{"formula": "BaAs2", "sg": "Pc", "xc": "DD-RSH-CAM with spin-orbit coupling", "calculated excess of the smallest direct bandgap over the fundamental bandgap at the DD-RSH-CAM level [eV]": 0.04}
{"formula": "tetragonal As4Si3", "sg": "I-42m", "xc": "DD-RSH-CAM with spin-orbit coupling", "calculated excess of the smallest direct bandgap over the fundamental bandgap at the DD-RSH-CAM level [eV]": 0.51}
{"formula": "weberite-type O7TaY3", "sg": "C222_1", "xc": "DD-RSH-CAM with spin-orbit coupling", "calculated excess of the smallest direct bandgap over the fundamental bandgap at the DD-RSH-CAM level [eV]": 0.22}
{"formula": "CuGaSnSe4", "sg": "I-4", "xc": "DD-RSH-CAM with spin-orbit coupling", "calculated excess of the smallest direct bandgap over the fundamental bandgap at the DD-RSH-CAM level [eV]": 0.00}
{"formula": "tetragonal tristrontium aluminate", "sg": "I4/mmm", "xc": "DD-RSH-CAM with spin-orbit coupling", "calculated excess of the smallest direct bandgap over the fundamental bandgap at the DD-RSH-CAM level [eV]": 0.29}
{"formula": "tetragonal ordered Mg0.5Hg0.5Te", "sg": "I-42d", "xc": "DD-RSH-CAM with spin-orbit coupling", "calculated excess of the smallest direct bandgap over the fundamental bandgap at the DD-RSH-CAM level [eV]": 0.00}
{"formula": "Li2ZnS2", "sg": "P3m1", "xc": "DD-RSH-CAM with spin-orbit coupling", "calculated excess of the smallest direct bandgap over the fundamental bandgap at the DD-RSH-CAM level [eV]": 0.00}
{"formula": "K2PbIn2O6", "sg": "C2/m", "xc": "DD-RSH-CAM with spin-orbit coupling", "calculated excess of the smallest direct bandgap over the fundamental bandgap at the DD-RSH-CAM level [eV]": 0.05}
{"formula": "orthorhombic ScSe3Y", "sg": "Cmcm", "xc": "DD-RSH-CAM with spin-orbit coupling", "calculated excess of the smallest direct bandgap over the fundamental bandgap at the DD-RSH-CAM level [eV]": 0.55}
{"formula": "orthorhombic Au2BaSe4Si", "sg": "I222", "xc": "DD-RSH-CAM with spin-orbit coupling", "calculated excess of the smallest direct bandgap over the fundamental bandgap at the DD-RSH-CAM level [eV]": 0.13}
{"formula": "orthorhombic diarsenic pentaselenide", "sg": "Fdd2", "xc": "DD-RSH-CAM with spin-orbit coupling", "calculated excess of the smallest direct bandgap over the fundamental bandgap at the DD-RSH-CAM level [eV]": 0.01}
{"formula": "ScGa(BO3)2", "sg": "R-3", "xc": "DD-RSH-CAM with spin-orbit coupling", "calculated excess of the smallest direct bandgap over the fundamental bandgap at the DD-RSH-CAM level [eV]": 0.23}
{"formula": "stibnite antimony(III) sulfide", "xc": "DD-RSH-CAM with spin-orbit coupling", "calculated excess of the smallest direct bandgap over the fundamental bandgap at the DD-RSH-CAM level [eV]": 0.09}
{"formula": "monoclinic HgS3Zn2", "sg": "Cc", "xc": "DD-RSH-CAM with spin-orbit coupling", "calculated excess of the smallest direct bandgap over the fundamental bandgap at the DD-RSH-CAM level [eV]": 0.00}
{"formula": "Nowotny–Juza lithium zinc arsenide", "xc": "DD-RSH-CAM with spin-orbit coupling", "calculated excess of the smallest direct bandgap over the fundamental bandgap at the DD-RSH-CAM level [eV]": 0.22}
{"formula": "MgZrO3", "sg": "R-3", "xc": "DD-RSH-CAM with spin-orbit coupling", "calculated excess of the smallest direct bandgap over the fundamental bandgap at the DD-RSH-CAM level [eV]": 0.03}